Calculated properties

formula; symmetry; case; method; remark; result
pristine molybdenum (110) substrate; -; C atom (bonded to 3 C, and to Mo of the surface) of intact adsorbed (2,4-dimethylpentadienyl)(ethylcyclopentadienyl)ruthenium, surface coverage 0.89 nm⁻²; r²SCAN ΔSCF on r²SCAN+rVV10 geometries; "its lab check passed, but had no case like this; partly dissociated, with a bond stretched by over 18%"; core-level C 1s binding energy (from the Fermi level, calibrated to one measured line) 284.08 eV
transition state for gas-phase ligand exchange between GaF3 and GeH4 to give GaHF2 and GeH3F; -; S = 0 pathway; ωB97X-D3(BJ); -; "magnitude of the imaginary frequency 306 cm-1; Ga-Ge distance (additional bond between the two reactants) 2.90 Å; Ga-Ge Mayer bond order (additional bond between the two reactants) 0.18; total Hirshfeld charge on the first reactant's atoms -0.22 e"
tungsten disilicide (WSi2); I4/mmm; F at a vacancy trap on the W sublattice, F coordinated by 1 Si; r2SCAN; rough, from a coarse k-mesh; relaxation volume 3.7 Å³
the gas-phase dissociation AlCl2(dmp) → AlCl(dmp) + Cl; -; dmp: 3-dimethylaminopropyl; CCSD(T)//ωB97X-D3(BJ); not checked against measurements; bond dissociation energy at 0 K 5.43 eV
O diffusion along the symmetric tilt grain boundary of hcp Ru with boundary plane (11-24) and tilt axis [1-100]; -; -; r2SCAN; this method missed its lab check; "activation energy including any defect formation (along [1-100]) 1.33 eV; activation energy including any defect formation (along [22-4-3]) 1.30 eV; activation energy in the easiest direction minus the bulk's 0.17 eV; activation energy in the easiest direction minus the bulk's, plus the segregation energy -1.79 eV"
clean Si0.5Ge0.5(100)-p(2×2) with buckled dimers; -; N atom (bonded to 2 H and N) of intact adsorbed N2H4, surface coverage 0.82 nm⁻²; PBEsol ΔSCF on r²SCAN+rVV10 geometries; "one random arrangement of the alloy; less sure, as electrons probably drifted into a level that the hole pulls down"; core-level N 1s binding energy (from the vacuum level of the adsorbate-free surface, calibrated to one measured line) 405.29 eV
Cl dopant at the O site of amorphous Ga-Zn-O with cation ratio Ga:Zn = 1:1; -; site-averaged; HSE06; "a learned potential made the glass; not checked against measurements"; "reaction energy of filling the O vacancy (negative if favourable) (from ½Cl2, charge 0 when empty and +1 when filled, Fermi level at the conduction band minimum) -1.44 eV; reaction energy of filling the O vacancy (negative if favourable) (from ½Cl2, charge +2 when empty and +1 when filled, Fermi level at the conduction band minimum) -2.74 eV"
α-Al2O3(0001) (hydroxylated, bridging OH: 15.3 nm⁻²); -; "band of the symmetric C-H stretch of CH3 bonded to C (mixed with the antisymmetric C-H stretch of CH2 bonded to two C; one mode per cell) at the reacting site after the step O-H* + Ru(EtCp)2 → O-Ru(EtCp)* + EtCpH, cell area 1.4 nm²"; r²SCAN+rVV10; "not checked against measurements; the product may have lower forms"; infrared intensity (per cell, field normal to the surface) 6.5 km/mol
Pb2ZrTiO6; R3m; Br on O's site, on the 9b site with 1 Ti + 1 Zr neighbours at a mean 2.05 Å, with the pure elements as reservoirs; rev-vdW-DF2 with HSE06 band edges; "not converged with the cell's size; not checked against measurements"; "formation energy with Fermi level in mid gap 3.67 eV; most stable charge with Fermi level in mid gap 1 e"
amorphous gallium-zinc oxide (5:1 Ga:Zn); -; "O atom (bonded to 2 Ga and 1 Zn; 3.31 Å from the defect) at interstitial H (charge +1; as a hydroxyl; nearest metals Ga at 2.3 Å, Ga at 2.8 Å, Ga at 2.9 Å, Zn at 2.9 Å and Ga at 3.1 Å)"; r2SCAN; "such values missed their lab check; a learned potential made the glass; the sign means little, as η is near 1"; "quadrupole coupling C_Q of ¹⁷O 6.06 MHz; field-gradient asymmetry η 0.91"
Ca-doped wurtzite ZnS with Ca on 33.3% of cation sites; -; stress-free, Zn32Ca16S48 SQS supercell, one configuration, monodomain; r2SCAN; not checked against measurements; "elastic constant C11 72 GPa; elastic constant C12 44 GPa; elastic constant C13 38 GPa; elastic constant C33 65 GPa; elastic constant C44 16 GPa"
hydroxylated m-ZrO2(-111) slab with 4.5 bridge-bonded OH per nm² of surface; -; Si atom (bonded to 3 Cl and Si) of intact adsorbed Si2Cl6, surface coverage 0.75 nm⁻²; r²SCAN+rVV10; "partly dissociated, with a bond stretched by over 18%; a bond of the surface opens"; "shortest bond length Si-Cl 2.04 Å; longest bond length Si-Cl 2.10 Å; bond length Si-Si 2.39 Å; height above the adsorbate-free surface's top heavy atom 3.4 Å"
a-InGaZnO4 at a low density of 5.53 g/cm³; -; "Ga atom (bonded to 4 O; 3.93 Å from the defect) at an O vacancy with one H 3.2 Å away (charge -1; as H on metal; the missing O was bonded to 3 In and 1 Ga; the metals nearest to the vacant site are Zn at 1.4 Å, In at 1.8 Å, In at 2.3 Å, Ga at 3.0 Å and Ga at 3.5 Å)"; HSE06 on r²SCAN geometries; "such values missed their lab check; a learned potential made the glass; metals trap two of the electrons, and in HSE06 such forms are almost never as stable as charge +1; includes a lasting rearrangement of the glass"; quadrupole coupling C_Q of ⁷¹Ga 19.7 MHz
Al3Ni2; P-3m1; Ru_i-v_Al associate, vacancy on the 2d Al site, in a hole beside the vacant site; r2SCAN; -; "relaxation volume (180-site supercell) 0.9 Å³; distance from the defect atom to the nearest Al atom 2.48 Å; distance from the Ru defect atom to the center of the vacant site 2.40 Å; Bader charge of the Ru defect atom -2.58 e"
one Sc atom on free-standing monolayer 1T-PtSe2 with two Se vacancies, one in each face and as close as they can be; -; where it lands; r²SCAN+rVV10; -; "Bader charge of Sc 1.62 e; Hirshfeld moment of Sc 0.14 μB; net spin moment 1 μB; shortest Sc-Pt distance 2.48 Å"
Ge(111), with one H on each top Ge atom; -; etch step (*Ge)Ge(OH)3 + HCl(g) → *GeH + GeCl(OH)3(g) (HCl breaking the last Ge-Ge back bond), 1.25 nm² cell; transition-state theory on HSE06-D3(BJ)//r²SCAN+rVV10; r2SCAN+rVV10 missed its lab check on barriers; "log10 of the rate of crossing the barrier in s⁻¹ (from the gas at 1 Torr, per free site, 25 °C) -18.6; log10 of the rate of crossing the barrier in s⁻¹ (from the gas at 1 Torr, per free site, 250 °C) -10.0; log10 of the rate of crossing the barrier in s⁻¹ (from the gas at 1 Torr, per free site, 600 °C) -5.3; log10 of the rate constant of crossing the barrier in s⁻¹ (from the adsorbed state, 25 °C) -15.2; log10 of the rate constant of crossing the barrier in s⁻¹ (from the adsorbed state, 250 °C) -3.6; log10 of the rate constant of crossing the barrier in s⁻¹ (from the adsorbed state, 600 °C) 2.6"
2H-tungsten diselenide; -; Cl_Se-Ta_W associate, 2H polytype, at the measured lattice, charge 0, atom: Cl with 2 W at 2.47 Å and 1 Ta at 2.50 Å, part of the defect; PBEsol ΔSCF on r²SCAN geometries; such values missed their lab check, which had only other elements; core-level Cl 2p binding-energy shift (relative to Cl on Se's site at charge +1) -0.50 eV
clean β-Ga2O3(010) surface; -; "etch step *GaF + HF(g) → *GaF-F + H (on 1 O), where F is shared with Ga (HF splitting its H-F bond; once the site has reacted with 1 HF), 1.37 nm² surface cell"; rev-vdW-DF2//r²SCAN+rVV10; "not checked against measurements; other bonds change too; the surface is metastable, as it has a lower form"; energy of the same dissociation (from the separated reactants to its lowest product found, which may be bonded otherwise than in the equation) -1.57 eV
hydroxylated m-HfO2(001) slab with 7.6 bridge-bonded OH per nm² of surface; -; O atom (bonded to N, and to Hf of the surface) of intact adsorbed N2O, surface coverage 0.95 nm⁻²; r²SCAN on r²SCAN+rVV10 geometries; -; Bader charge of O (ground state) -0.41 e
ditantalum nitride (Ta2N); P-31m; Ar at a vacancy trap on the N sublattice, lowest of the inequivalent N sites, Ar coordinated by 4 Ta and 2 N, host Ta relaxed off the lattice sites; r²SCAN+rVV10 on rescaled r²SCAN geometries; "not checked against measurements; the lowest interstitial has a host atom off its site, which may take a high barrier to reach; in the undisturbed crystal it would dissolve less, bind to vacancies more strongly and perhaps move faster"; "binding energy of interstitial Ar to the vacancy (positive if they attract, without zero-point energy) 1.20 eV; binding energy of interstitial Ar to the vacancy (positive if they attract, with zero-point energy from r2SCAN) 1.20 eV"
gaseous FeH; -; name: iron monohydride; G0W0@ωB97X-D3(BJ)//ωB97X-D3(BJ); not checked against measurements; "binding energy of occupied level 7 (counted from the highest, with levels of like energy grouped) 11.0 eV; binding energy of occupied level 8 (counted from the highest, with levels of like energy grouped) 11.6 eV"
complex of one nitrogen vacancy and 2 hydrogen atoms near the interface of SiO2 on the polar surfaces of Al0.25Ga0.75N; -; cation-polar (0001) Al0.25Ga0.75N/SiO2 interface #1, site 1.3 Å into Al0.25Ga0.75N; HSE06; "one site in one model; the passivant doesn't stay bonded at the defect; the defect moves or rebonds away from this site; this method missed its lab check"; isotropic Ga-69 hyperfine coupling of the atom with the most spin (charge state 0) 4057.1 MHz
SiO2/4H-SiC(11-20) structure after nitridation; -; "C atom (bonded to 1 C at 1.65 Å and 3 Si at 1.92 to 1.94 Å; bonded to the added C; 7.0 Å into the 4H-SiC from the other interface) at C on Si's site (charge 0; 6.8 Å into the 4H-SiC from the interface) in a stack"; HSE06 ΔSCF; "atoms' shifts narrowly missed their lab check; one small model of the interface"; core-level C 1s binding-energy shift (relative to the mean line inside the 4H-SiC without the defect) 0.63 eV
4H-silicon carbide; -; Ga_Si-Sc_Si associate, 4H polytype, charge -1, spin 1/2, on the hexagonal site of Si and the quasi-cubic site of Si, about Cs symmetry, nucleus: Si with 4 C at 1.87 to 1.89 Å, 4.51 Å from the atom with the most spin, mean of 2 alike; DD-PBE0 on HSE06 geometries; -; net spin on the atom (in its Voronoi cell) 0.008 electrons
ClF3 on an isolated h-BN monolayer (no support); -; non-dissociative adsorption, θ = 0.74 nm⁻²; r²SCAN+rVV10; -; "shortest nonbonded distance from adsorbate Cl to surface N 2.69 Å; largest change in Cl-F bond length on adsorption 0.030 Å"
gaseous SF4Cl; -; name: chlorotetrafluorosulfur; binary-encounter-Bethe (BEB) theory on G0W0 levels//ωB97X-D3(BJ); this method missed its lab check; peak total electron-impact ionization cross section 10.5 Å²
amorphous mixed oxide of indium, gallium and zinc in the atomic proportions 1:3:6; -; "In atom (with a share of the trapped electrons; neighbours O at 2.12, 2.42 and 2.55 Å; H at 1.90 Å; nearest metal Ga at 2.74 Å; 1.69 Å from the defect) at an O vacancy with one H 2.4 Å away (charge -1; as H on metal; the missing O was bonded to 2 In, 1 Ga and 1 Zn; the metals nearest to the vacant site are In at 1.7 Å, Ga at 1.9 Å, Zn at 2.3 Å, In at 2.6 Å and Zn at 3.4 Å)"; HSE06 ΔSCF on r²SCAN geometries; "not checked against measurements; a learned potential made the glass; it may ionize in a larger cell; metals trap two of the electrons, and in HSE06 such forms are almost never as stable as charge +1; without the cell's charged background, about 0.2 eV higher per unit of positive charge"; core-level In 3d binding-energy shift (relative to its element's mean in the defect-free film) -0.47 eV
β-silicon nitride; -; Tc_Si, charge +1, spin 1, about Cs symmetry, nucleus: Si with 4 N at 1.72 to 1.75 Å, 3.09 Å from the atom with the most spin, mean of 2 alike; PBEsol on HSE06 geometries; the isotropic part lacks core polarization; "isotropic ²⁹Si hyperfine coupling a -10.7 MHz; axial ²⁹Si hyperfine coupling b (A∥ = a + 2b) -0.88 MHz"
amorphous Si2N2O with 1.7 NH2, 3.4 OH and 3.4 NH per nm²; -; "surface Si atom (bonded to O and 3 N, and to O of the adsorbate; 1.9 Å below the adsorbate-free surface's top heavy atom) beside intact adsorbed hexafluoroacetylacetone (enol), coverage 0.85 per nm²"; PBEsol ΔSCF on r²SCAN+rVV10 geometries; "its lab check passed, but had no case like this; one small patch, and a learned potential made the glass; the surface is metastable, as it has a lower form; at best metastable, as a reacted form is lower"; "core-level Si 2p3/2 binding energy (from the vacuum level of the adsorbate-free surface, calibrated to one measured line) 107.54 eV; core-level Si 2p3/2 binding-energy shift (relative to the substrate's own line) 1.08 eV"
single Fe adatom at a type-A step edge (square microfacet) of Re(0001); -; -; r²SCAN+rVV10; -; energy at the step's foot relative to the terrace -0.832 eV
missing indium atom near the interface of In0.5Ga0.5As coherently grown on InP(001); -; 6.7 Å from interface 1 on the InP side, site with 4 P neighbors; HSE06; "one site in one model; the defect moves or rebonds away from this site; this method missed its lab check"; isotropic In-115 hyperfine coupling of the atom with the most spin (charge state +2) 910.9 MHz
Ru diffusion along the Σ9 (221)[1-10] symmetric tilt grain boundary in fcc Rh; -; -; r2SCAN; "this method missed its lab check; not relaxed in its magnetic state"; segregation energy from its most stable site in bulk Rh (negative if bound) -0.05 eV